First-principles data

[transition-state theory on r²SCAN+rVV10] α-cristobalite SiO2(101) with 4.9 OCH3 per nm², etch step (*O)3Si(OCH3) + HF(g) + H2O(g) → (*O)2SiF(OCH3) + *OH + H2O(g) (HF breaking the Si-O back bond, with H2O as the proton's relay), 1.63 nm² cell (remark: this method missed its lab check on barriers; the products lie above the transition state): log10 of the rate constant of crossing the barrier in s⁻¹ (from the adsorbed state, 25 °C) = -9.7, log10 of the rate constant of crossing the barrier in s⁻¹ (from the adsorbed state, 250 °C) = -0.7, log10 of the rate constant of crossing the barrier in s⁻¹ (from the adsorbed state, 600 °C) = 4.0